Calculations on RbCsAg4P2 (I-4m2) with PET-OMat-S (machine-learned potential) yield a heat of formation of -0.21 eV per atom.
Calculations on monoclinic Zn2C3 (C2/m) with r2SCAN+SOC (remark: doubtful: it includes the strain energy of another functional's geometry) yield a heat of formation of 0.51 eV per atom.
Calculations on InMg (P4/mmm) with PBEsol yield a heat of formation of -0.12 eV per atom.
Calculations on monoclinic K2GaScO4 (P2/m) with PBEsol yield a heat of formation of -2.27 eV per atom.
With HSE06, we obtain for cubic LiTl2AlCl6 (Fm-3m) a heat of formation of -1.47 eV per atom.
With r2SCAN, we obtain for tetragonal CaTiPt2Al (I-4m2) a heat of formation of -1.02 eV per atom.
With r2SCAN, we obtain for tetragonal HfNbSi2As2 (P4mm) a heat of formation of -0.70 eV per atom.
Calculations on tetragonal TaNbZnNi (P4mm) with r2SCAN yield a heat of formation of -0.12 eV per atom.
With PBEsol, we obtain for Ni4TiGe3 (Im-3m) a heat of formation of -0.31 eV per atom.
With PBEsol, we obtain for TiPt2Al (Fm-3m) a heat of formation of -0.93 eV per atom.
With rVV10, we obtain for trigonal VBrCl (P3m1) (remark: not the ground state) a heat of formation of -1.21 eV per atom.
With LDA, we obtain for tetragonal Ca2PtGaN (P4/mmm) a heat of formation of -0.72 eV per atom.
With LDA, we obtain for cubic LaAgZn2 (Fm-3m) a heat of formation of -0.25 eV per atom.
With HSE06, we obtain for Sr2Ni3 (Immm) a heat of formation of 0.09 eV per atom.
With HSE06, we obtain for CaGa2B2O7 (R32) a heat of formation of -2.45 eV per atom.
With r2SCAN+rVV10, we obtain for tetragonal TaPt2Al (P4/mmm) a heat of formation of -0.83 eV per atom.